Simulation summary

Calculations on B2 HfRh (r²SCAN geometry) with HSE06 + Boltzmann transport with a constant mean free path (remark: the same calculation in r2SCAN missed its lab check; the lattice has imaginary phonons at 295 K in one or more functionals) yield a low-field Hall coefficient R0 at T = 295 K of -0.772 ×10⁻¹⁰ m³/C. With r²SCAN+SOC + Boltzmann transport with a constant mean free path, we obtain for NbZn2 Laves phase (r²SCAN geometry) (remark: the same calculation in r2SCAN missed its lab check; the mean Hall coefficient's sign depends on the scattering that is assumed) an initial slope dρ_H/dB of the ordinary Hall resistivity for B ∥ a at 295 K (negative if electron-like) of 5.78 ×10⁻¹⁰ m³/C, a low-field ordinary Hall coefficient RH at 295 K for B ∥ c of -1.58 ×10⁻¹⁰ m³/C and a direction-averaged initial slope dρ_H/dB of the ordinary Hall resistivity at 295 K (negative if electron-like) of 3.33 ×10⁻¹⁰ m³/C. Calculations on BaGe3 (P63/mmc) (r²SCAN geometry) with LAK + Boltzmann transport with a constant mean free path (remark: the same calculation in r2SCAN missed its lab check; so anisotropic that a polycrystal's value can lie far from the mean) yield an initial slope dρ_H/dB of the ordinary Hall resistivity for B ∥ a at 295 K (negative if electron-like) of -2.13 ×10⁻¹⁰ m³/C, a low-field ordinary Hall coefficient RH at 295 K for B ∥ c of -27.0 ×10⁻¹⁰ m³/C and a direction-averaged initial slope dρ_H/dB of the ordinary Hall resistivity at 295 K (negative if electron-like) of -10.4 ×10⁻¹⁰ m³/C. Calculations on BCuIr (Fdd2) (r²SCAN geometry, c < a < b setting) with r²SCAN+SOC + Boltzmann transport with a constant relaxation time (remark: the same calculation in r2SCAN missed its lab check on Hall coefficients for a constant mean free path) yield an initial slope dρ_H/dB of the ordinary Hall resistivity for B ∥ a at 295 K (negative if electron-like) of 1.45 ×10⁻¹⁰ m³/C, an initial slope dρ_H/dB of the ordinary Hall resistivity for B ∥ b at 295 K (negative if electron-like) of -4.29 ×10⁻¹⁰ m³/C, a low-field ordinary Hall coefficient RH at 295 K for B ∥ c of 3.89 ×10⁻¹⁰ m³/C and a direction-averaged initial slope dρ_H/dB of the ordinary Hall resistivity at 295 K (negative if electron-like) of 0.351 ×10⁻¹⁰ m³/C. Calculations on P2Pt5 (C2/c) (r2SCAN-relaxed structure, b < c < a) with HSE06 + Boltzmann transport with a constant mean free path (remark: the same calculation in r2SCAN missed its lab check; a component's sign depends on the scattering that is assumed) yield a direction-averaged initial slope dρ_H/dB of the ordinary Hall resistivity at 295 K (negative if electron-like) of -0.302 ×10⁻¹⁰ m³/C. With LAK + Boltzmann transport with a constant relaxation time, we obtain for LuPd2Si (Pnma) (r2SCAN structure, axes c < b < a) (remark: the same calculation in r2SCAN missed its lab check on Hall coefficients for a constant mean free path; so anisotropic that a polycrystal's value can lie far from the mean) an initial slope dρ_H/dB of the ordinary Hall resistivity for B ∥ a at 295 K (negative if electron-like) of -10.5 ×10⁻¹⁰ m³/C, an initial slope dρ_H/dB of the ordinary Hall resistivity for B ∥ b at 295 K (negative if electron-like) of -2.84 ×10⁻¹⁰ m³/C, a low-field ordinary Hall coefficient RH at 295 K for B ∥ c of -4.42 ×10⁻¹⁰ m³/C and a direction-averaged initial slope dρ_H/dB of the ordinary Hall resistivity at 295 K (negative if electron-like) of -5.91 ×10⁻¹⁰ m³/C. Calculations on Ba2MgIr4Ge4 (Cmcm) (r2SCAN structure, axes b < a < c) with r²SCAN+SOC + Boltzmann transport with a constant mean free path (remark: the same calculation in r2SCAN missed its lab check; a component's sign depends on the scattering that is assumed; so anisotropic that a polycrystal's value can lie far from the mean) yield an initial slope dρ_H/dB of the ordinary Hall resistivity for B ∥ a at 295 K (negative if electron-like) of 10.5 ×10⁻¹⁰ m³/C, an initial slope dρ_H/dB of the ordinary Hall resistivity for B ∥ b at 295 K (negative if electron-like) of 1.09 ×10⁻¹⁰ m³/C, a low-field ordinary Hall coefficient RH at 295 K for B ∥ c of 4.10 ×10⁻¹⁰ m³/C and a direction-averaged initial slope dρ_H/dB of the ordinary Hall resistivity at 295 K (negative if electron-like) of 5.24 ×10⁻¹⁰ m³/C. With PBEsol + Boltzmann transport with a constant relaxation time, we obtain for RhSn4 (I41/acd) (r²SCAN geometry) (remark: the same calculation in r2SCAN missed its lab check on Hall coefficients for a constant mean free path; a component's sign depends on the scattering that is assumed) an initial slope dρ_H/dB of the ordinary Hall resistivity for B ∥ a at 295 K (negative if electron-like) of 4.75 ×10⁻¹⁰ m³/C, a low-field ordinary Hall coefficient RH at 295 K for B ∥ c of -1.70 ×10⁻¹⁰ m³/C and a direction-averaged initial slope dρ_H/dB of the ordinary Hall resistivity at 295 K (negative if electron-like) of 2.60 ×10⁻¹⁰ m³/C. With r²SCAN + Boltzmann transport with a constant mean free path, we obtain for Al2CaGe2 (P-3m1) (r²SCAN geometry) (remark: this method missed its lab check; its Fermi surface is small, so slight doping could change this greatly; the mean Hall coefficient's sign depends on the scattering that is assumed; the bands' parts of the mean Hall coefficient nearly cancel, so unequal scattering could change even its sign; so anisotropic that a polycrystal's value can lie far from the mean) an initial slope dρ_H/dB of the ordinary Hall resistivity for B ∥ a at 295 K (negative if electron-like) of -43.3 ×10⁻¹⁰ m³/C, a low-field ordinary Hall coefficient RH at 295 K for B ∥ c of -56.2 ×10⁻¹⁰ m³/C and a direction-averaged initial slope dρ_H/dB of the ordinary Hall resistivity at 295 K (negative if electron-like) of -47.6 ×10⁻¹⁰ m³/C. With PBEsol + Boltzmann transport with a constant relaxation time, we obtain for BTa2 (I4/mcm) (r²SCAN geometry) (remark: the same calculation in r2SCAN missed its lab check on Hall coefficients for a constant mean free path; the lattice has imaginary phonons at 295 K in one or more functionals; so anisotropic that a polycrystal's value can lie far from the mean) an initial slope dρ_H/dB of the ordinary Hall resistivity for B ∥ a at 295 K (negative if electron-like) of -1.48 ×10⁻¹⁰ m³/C, a low-field ordinary Hall coefficient RH at 295 K for B ∥ c of 0.716 ×10⁻¹⁰ m³/C and a direction-averaged initial slope dρ_H/dB of the ordinary Hall resistivity at 295 K (negative if electron-like) of -0.745 ×10⁻¹⁰ m³/C. With PBEsol + Boltzmann transport with a constant mean free path, we obtain for BaCd2Pt (Cmcm) (r²SCAN geometry, a < c < b setting) (remark: the same calculation in r2SCAN missed its lab check; a component's sign depends on the scattering that is assumed; so anisotropic that a polycrystal's value can lie far from the mean) an initial slope dρ_H/dB of the ordinary Hall resistivity for B ∥ a at 295 K (negative if electron-like) of 6.11 ×10⁻¹⁰ m³/C, an initial slope dρ_H/dB of the ordinary Hall resistivity for B ∥ b at 295 K (negative if electron-like) of 0.311 ×10⁻¹⁰ m³/C, a low-field ordinary Hall coefficient RH at 295 K for B ∥ c of -1.78 ×10⁻¹⁰ m³/C and a direction-averaged initial slope dρ_H/dB of the ordinary Hall resistivity at 295 K (negative if electron-like) of 1.55 ×10⁻¹⁰ m³/C. Calculations on FePTa (Pnma) (r2SCAN-optimized geometry with lattice parameters b < a < c) with LAK + Boltzmann transport with a constant mean free path (remark: the same calculation in r2SCAN missed its lab check) yield an initial slope dρ_H/dB of the ordinary Hall resistivity for B ∥ a at 295 K (negative if electron-like) of -5.94 ×10⁻¹⁰ m³/C, an initial slope dρ_H/dB of the ordinary Hall resistivity for B ∥ b at 295 K (negative if electron-like) of 6.47 ×10⁻¹⁰ m³/C, a low-field ordinary Hall coefficient RH at 295 K for B ∥ c of -7.64 ×10⁻¹⁰ m³/C and a direction-averaged initial slope dρ_H/dB of the ordinary Hall resistivity at 295 K (negative if electron-like) of -2.37 ×10⁻¹⁰ m³/C. With r²SCAN+SOC + Boltzmann transport with a constant relaxation time, we obtain for BiCu (Pmma) (r2SCAN-optimized geometry with lattice parameters b < a < c) (remark: the same calculation in r2SCAN missed its lab check on Hall coefficients for a constant mean free path; without dispersion, so weakly bound layers or chains may lie too far apart; so anisotropic that a polycrystal's value can lie far from the mean) an initial slope dρ_H/dB of the ordinary Hall resistivity for B ∥ a at 295 K (negative if electron-like) of -0.921 ×10⁻¹⁰ m³/C, an initial slope dρ_H/dB of the ordinary Hall resistivity for B ∥ b at 295 K (negative if electron-like) of -8.28 ×10⁻¹⁰ m³/C, a low-field ordinary Hall coefficient RH at 295 K for B ∥ c of -0.169 ×10⁻¹⁰ m³/C and a direction-averaged initial slope dρ_H/dB of the ordinary Hall resistivity at 295 K (negative if electron-like) of -3.12 ×10⁻¹⁰ m³/C. With r²SCAN+SOC + Boltzmann transport with a constant mean free path, we obtain for C4OsSc3 (C2/m) (r2SCAN-relaxed structure, b < c < a) (remark: the same calculation in r2SCAN missed its lab check; may not be converged; so anisotropic that a polycrystal's value can lie far from the mean) a direction-averaged initial slope dρ_H/dB of the ordinary Hall resistivity at 295 K (negative if electron-like) of 9.29 ×10⁻¹⁰ m³/C. Calculations on B4FeSc (Pbam) (r²SCAN geometry, c < a < b setting) with HSE06 + Boltzmann transport with a constant mean free path (remark: the same calculation in r2SCAN missed its lab check; a component's sign depends on the scattering that is assumed) yield an initial slope dρ_H/dB of the ordinary Hall resistivity for B ∥ a at 295 K (negative if electron-like) of 3.85 ×10⁻¹⁰ m³/C, an initial slope dρ_H/dB of the ordinary Hall resistivity for B ∥ b at 295 K (negative if electron-like) of -7.15 ×10⁻¹⁰ m³/C, a low-field ordinary Hall coefficient RH at 295 K for B ∥ c of -31.6 ×10⁻¹⁰ m³/C and a direction-averaged initial slope dρ_H/dB of the ordinary Hall resistivity at 295 K (negative if electron-like) of -11.6 ×10⁻¹⁰ m³/C. Calculations on YZn3 (Pnma) (r2SCAN-optimized geometry with lattice parameters b < a < c) with r²SCAN + Boltzmann transport with a constant relaxation time (remark: this method missed its lab check on Hall coefficients for a constant mean free path) yield an initial slope dρ_H/dB of the ordinary Hall resistivity for B ∥ a at 295 K (negative if electron-like) of 5.59 ×10⁻¹⁰ m³/C, an initial slope dρ_H/dB of the ordinary Hall resistivity for B ∥ b at 295 K (negative if electron-like) of 1.15 ×10⁻¹⁰ m³/C, a low-field ordinary Hall coefficient RH at 295 K for B ∥ c of 4.86 ×10⁻¹⁰ m³/C and a direction-averaged initial slope dρ_H/dB of the ordinary Hall resistivity at 295 K (negative if electron-like) of 3.87 ×10⁻¹⁰ m³/C.